{"formula": "tetragonal Ca2ScMn6Si6", "sg": "I4/mmm", "xc": "DFT-r2SCAN", "average net Bader charge per Ca atom [e]": 1.38, "average net Bader charge per Sc atom [e]": 1.61, "average net Bader charge per Mn atom [e]": 0.32, "average net Bader charge per Si atom [e]": -1.05}